Computed values

Compound; Space group; Functional; Remark; Magnetic moment [μB/atom]
WCrB; P-62m; DFT (PBE); -; 0.00
C1 F1 O3 Tl3; P6₃/m, hexagonal; r2SCAN meta-GGA; -; 0.00
CaCu4In; F-43m; r2SCAN meta-GGA; -; 0.00
Mn1 O4 Rb1; Pnma, orthorhombic; r2SCAN meta-GGA; -; 0.00
Fe5 K3 O10; Cm, monoclinic; r2SCAN+U; the magnetic order is undecided; 0.17
Nd1 Ni1 O3; Pnma, orthorhombic; DFT (PBE); 4f moments left out; 0.16
Sc2NbVC4; Pmmn; r2SCAN meta-GGA; -; 0.00
KSn2IrS6; P-31m; r2SCAN meta-GGA; -; 0.00
ilmenite-type LiNbO₃; -; r2SCAN meta-GGA; -; 0.00
Cl1 O1 Rh1; Pmmn, orthorhombic; optB86b-vdW; -; 0.00
ordered Cs₀.₂₅Rb₀.₅K₀.₂₅S; C2, monoclinic; r2SCAN+rVV10; -; 0.00
LaZn3; Cmcm; DFT (PBE); -; 0.00